{"formula": "Ca2MnIn8", "sg": "P4/mmm", "xc": "GGA-PBE", "lattice constant a [Å]": 4.754, "lattice constant c [Å]": 12.36}